Simulation summary

| crystal | space group | theory | E_coh with spin-orbit coupling [eV per atom] |
|---|---|---|---|
| YWN3 | Cmcm | r2SCAN | 6.39 |
| MgNbOsAl | F-43m | r2SCAN | 5.23 |
| Na3WO4Cl | P4/nmm | r2SCAN | 4.88 |
| Mg2WO5 | Cmcm | r2SCAN | 5.81 |
| KTaB2O6 | Pmn2_1 | r2SCAN | 6.55 |
| HfZrO4 (hafnium zirconate) | P2_1/c | r2SCAN | 7.55 |
| Ca4PtO6 | R-3c | r2SCAN | 5.36 |
| Cr2Ta2O11 | R-3m | r2SCAN+rVV10 | 6.02 |
| La2Hf2O5S2 | I4/mmm | r2SCAN | 7.06 |
| TaO2 (tantalum(IV) oxide) | Pbca | r2SCAN | 7.23 |
| CaHfO3 | Imma | r2SCAN | 6.95 |
| Li4TaN3 | Ibca | r2SCAN | 4.58 |